DFT results

Within DFT-PBE, tetragonal PrRu2Si2 in I4/mmm, no. 139 is found to have a volume of 17.3 Å³ per atom.
Within DFT (LDA), rock-salt AgCl in Fm-3m (started as P21/m) (remark: doubtful: it includes the strain energy of another functional's geometry) is found to have an energy relative to the rocksalt structure of -0.14 meV/atom.
Within SevenNet-0 (machine-learned potential), Na2NiAlF7 in Imma (+3.6% shear strain between [100] and [001]) is found to have an energy relative to the unstrained cell of 1.381 meV/atom and a shear stress of 1.001 GPa.
Within DFT-PBEsol, GeSi3O8 in P3 is found to have a volume of 16.3 Å³ per atom.